Computed values

* Au5Ag4In3 (Cm): r2SCAN+SOC (remark: doubtful) electronic DOS in a window of about ±0.4 eV centered on the Fermi energy 0.256 states/eV per atom